Simulation summary

- surface reaction MoOF4(ads) + H(ads) → MoOF3(ads) + HF(ads) on Mo(110) bearing 10.7 preadsorbed H per nm², slab area 1.12 × 10⁻¹⁴ cm² per cell: optB88-vdW//rev-vdW-DF2 (remark: the same calculation in rev-vdW-DF2 missed its lab check on clean surfaces' barriers; the barrier may be too high, as the path starts above the reactants' lowest state; the clean surface's value is doubtful; the barrier may be too low, as DFT didn't follow the whole path) energy of the transition state less that on the clean surface, both relative to the gas 0.96 eV
- the reaction CH3CH2OH* → CH3CHOH* + H* on Rh(111) precovered with 1.9 (EtCp) per nm², 1.57 nm² cell: optB88-vdW//rev-vdW-DF2 (remark: the same calculation in rev-vdW-DF2 missed its lab check on clean surfaces' barriers; it binds differently on the clean surface; the clean surface's cell may differ in width) energy of the transition state less that on the clean surface, both relative to the gas 0.13 eV